DFT results

According to SevenNet-0 (machine-learned potential), Co2NiPdGeSi3 (No. 6) (SL with (m, n) = (2, 2)) has a volume of 13 Å³/atom.

At the MS2 level, NbWAlC (No. 186) shows a computed Eg of 0.0 eV.